Simulation summary

According to PBEsol, ordered Sn0.5Si0.25Ge0.25O2 (#47) has a hole effective mass (harmonic mean over directions) of 1.669 m0.
At the GLLB-SC level, w-BN shows a calculated band gap E_g of 7.7 eV. Experimentally, BN (hexagonal, P63/mmc) has a band gap of 5.9 eV.
According to r2SCAN, Sn substituting for Hf in HfO2 (P42/nmc) (1 in 8) has a unit-cell parameter a of 3.566 Å.
According to r2SCAN+rVV10, an I-for-S substitution (next to 3 Ta) in TaWS4 (tantalum tungsten sulfide) (#187) (1 of 16 replaced) (remark: doubtful: it includes the strain energy of another functional's geometry) has an energy of substitution of 0.6 eV.
According to PBE0@PBE, PbFCl-type BiOBr has a calculated band gap E_g of 3.7 eV. Measurements on it find a band gap of 2.8 eV (matlockite (PbFCl type), approximate).
According to PBEsol, the neutral Cd self-interstitial in PdCd3 intermetallic (#221) (32-atom simulation cell) has a mean density of states in a window of roughly ±0.4 eV centred on E_F of 0.289 states/eV per atom.
According to PBE, neutral Ge on the Si site (site 1 of 4) in ordered Ge0.2Si0.8 (#12) (30-atom cell, Si-rich growth conditions) has a formation enthalpy of 0.0 eV.
At the PBEsol level, RbAgIn2Br8 (rubidium silver indium bromide) (#2) shows an average volume per atom of 31 Å3/atom.
According to HSEsol, the (0001) surface of beta-Sn3N4 (6.9 Å thick film) has a calculated band gap E_g of 0.9 eV. Measurements on bulk Sn3N4 (γ, spinel, Fd-3m) find a band gap of 1.55 eV.
At the PBE level, the (010) surface of Nb2O5 (Pmmn) (12.9 Å film) shows a calculated band gap E_g of 1.5 eV. Measurements on Nb2O5 (phase not stated) find a band gap of 3.4 eV (n-type).
According to HSE06@PBE, Mg4AsBr3Cl2 (P31m) has a calculated widest band gap in the vicinity of the Fermi level of 3.019 eV and a calculated energy gap between occupied and unoccupied states of 3.019 eV.
According to PET-OMAD-S (machine-learned potential), the (1 1 0) surface of ordered CsAuBr1.5Cl1.5 (#42) (16.1 Å thick film) has a specific surface energy of 0.1 J/m2.
According to SCAN, ordered LiZnAs0.25P0.75 (#215) has a calculated band gap E_g of 1.3 eV.
According to PBEsol, N substituting for O (site 3 of 3) in Mg3Zn2O5 (R-3m) (1 in 20) has a calculated widest band gap in the vicinity of the Fermi level of 2.113 eV and a calculated energy gap between occupied and unoccupied states of 0.000 eV.
At the PET-MAD-S 1.6+D3(BJ) (machine-learned potential) level, Na2PdAs2 (sodium palladium arsenide) (#63) shows a formation energy from the elements of -0.5 eV atom⁻¹.
According to PBE, the (11-20) surface of TaSiC2 (#160) (6.4 Å thick film) (remark: doubtful: it includes the strain energy of another functional's geometry) has a specific surface energy of 2.0 J/m2.